Computed values

formula	system	method	remark	thermodynamic transition level ε(0/-2) referenced to the valence band maximum of monoclinic HfO₂ [eV]
interstitial-type O defect near the interface of a monoclinic HfO₂(001) layer on non-crystalline SiO₂	0.3 Å into the monoclinic HfO2 from interface 2, bonded to 2 O at charge +2, bonded to 2 Hf + 1 Si at charge -2	r²SCAN	one site in one model; the same calculation in HSE06 missed its lab check	1.69